First-principles data

Formula  Space group  Theory  Result
orthorhombic AsReTa  Pnma, no. 62  DFT (r2SCAN)  enthalpy of formation -0.1 eV/atom
CuHg2BSe4  I-4  HSEsol  net magnetization 0.0 μB per atom